Calculated properties

lithium orthosilicate in P-43m / hybrid DFT (HSE06) / calculated band gap: 7.44 eV
sodium dithionate in Fdd2 / hybrid DFT (HSE06) / calculated band gap: 6.83 eV
NiScSi in P-62m / DFT (r2SCAN) / net moment: 0.00 μB/atom
VRbF3 in Fd-3m / a test of r²SCAN+U's magnetic order (no splitting calculated) / mean altermagnetic splitting in HSE06: 0.000 eV
CsRbNa2O2 in P4mm / hybrid DFT (HSE06) / calculated least direct gap: 3.63 eV
ordered HfTiSb0.5As0.5 in P4mm / DFT (r2SCAN) / density: 9.64 g/cm³ / cohesive energy: 5.36 eV/atom / states at Fermi level: 0.582 per eV per atom
In9Nb in P4/nmm / DFT (r2SCAN) / energy of formation: 0.04 eV/atom
Mn2Cr5O12 in P-1 / r²SCAN+U / calculated band gap: 0.00 eV
Nb3Ti2 in I4/mmm / DFT-PBE / energy of formation: 0.04 eV/atom
VCr2SbO8 in Imm2 / DFT-PBE / net moment: 0.00 μB/atom
Fe2HgSe4 in I-4, transition: Curie / r²SCAN linear response, Monte Carlo / Curie temperature by linear response: 828 K
CsYTa2O7 in P4/mmm / DFT (r2SCAN) / bulk modulus: 85 GPa
ThK2I6 in P-31m / r²SCAN+rVV10 / calculated band gap: 3.57 eV
AuMn2Na3O6 in C2/m / r²SCAN+U+rVV10 / energy of formation: -1.63 eV/atom
V5Li2O12 in P1 / r²SCAN+U / energy of formation: -2.35 eV/atom
MgSn2O5 in Cm / r²SCAN+rVV10 / density: 5.53 g/cm³ / energy above competing phases: 173 meV/atom / cohesive energy: 4.92 eV/atom
Sc2YB6 in P6/mmm / DFT (r2SCAN) / shear modulus: 186 GPa / Young's modulus: 418 GPa
B2 ScIr in Pm-3m / DFT-PBE / density: 11.70 g/cm³ / energy above competing phases: -223 meV/atom / cohesive energy: 6.75 eV/atom / states at Fermi level: 0.23 per eV per atom
CuAgTlF5 in C2/c / DFT (r2SCAN) / energy of formation: -1.68 eV/atom
K2Cr3F9 in Cm / r²SCAN+U / density: 3.37 g/cm³
Al2Co4TaHf in R-3m / DFT (r2SCAN) / energy of formation: -0.52 eV/atom
manganese tribromide in P-31m / DFT (r2SCAN) / calculated least direct gap: 0.99 eV
NiMnO2 in R-3m / r²SCAN+rVV10 / largest atomic moment: 4.08 μB / magnetisation: 0.00 T / lead of parallel spins over the best other order: -159 meV per magnetic atom
ZnPt3BaSi4 in Cmcm / DFT-PBEsol / volume: 17.6 Å³/atom